Compound; Space group; Case; Functional; Remark; Substitution energy E_sub [eV]
orthorhombic ordered AlP0.25As0.75; Pmm2, #25; tellurium atom occupying an arsenic lattice site (site 2 of 2), 1 in every 12 substituted; PBE+D3(BJ); doubtful: it includes the strain energy of another functional's geometry; 1.2
θ-Al2O3; -; chlorine atom occupying an oxygen lattice site (site 2 of 3), 1 in every 18 substituted; PBEsol; doubtful; 7.4
Al4C3; C2/m; Ge substituting for Al (site 1 of 2), under +1.2% of biaxial strain in the (11-20) plane, 1 in 16; PBE+D3; doubtful: it includes the strain energy of another functional's geometry; 2.3
orthorhombic Ga5BAs6; Pmm2, #25; selenium atom occupying an arsenic lattice site (site 4 of 4), 1 in every 12 substituted; MACE-MPA-0 (machine-learned potential); -; -0.1
PdSeS; P21/c; Br substituting for Se, 1 in 8; PBEsol; -; 0.5
hexagonal MoN; P63/mmc, #194; oxygen atom occupying a nitrogen lattice site, 1 in every 16 substituted; r2SCAN; -; -0.5
PtSSe; P3m1; Ti substituting for Pt (next to 6 Se), 1 in 8; LDA; doubtful: it includes the strain energy of another functional's geometry; -2.3
cubic LiMg2Ga; Fm-3m, #225; aluminum atom occupying a lithium lattice site, 1 in every 8 substituted; LDA; -; 0.9
B3 BeSe; -; sulfur atom occupying a selenium lattice site, 1 in every 27 substituted; PBEsol; -; -0.5
orthorhombic Ta2NbAl9; Fmmm, #69; tungsten atom occupying a tantalum lattice site, 1 in every 6 substituted; PET-OMAD-S (machine-learned potential); -; 0.7
trigonal Sc2Ge2Te5; P-3m1, #164; iodine atom occupying a tellurium lattice site (next to 6 Ge), 1 in every 20 substituted; rev-vdW-DF2; -; 0.6
trigonal Ga4TeSe2S; P3m1, #156; germanium atom occupying a gallium lattice site (site 2 of 4), 1 in every 16 substituted; PBE+D3(BJ); -; 1.5
ZrTiSi2Ge2; P2; W substituting for Zr (next to 6 Ge and 4 Si), 1 in 4; SCAN; doubtful: it includes the strain energy of another functional's geometry; 1.5
tetragonal AlBN2; P-4m2, #115; silicon atom occupying an aluminum lattice site, 1 in every 8 substituted; SevenNet-l3i5 (machine-learned potential); -; 0.5
Al2GaN3; I4/mmm; O substituting for N (next to 2 Al and 4 Ga), 1 in 15; PBEsol; -; -0.7
tetragonal Si2CGe; P-4m2, #115; bismuth atom occupying a germanium lattice site, 1 in every 8 substituted; LDA; doubtful: it includes the strain energy of another functional's geometry; 2.2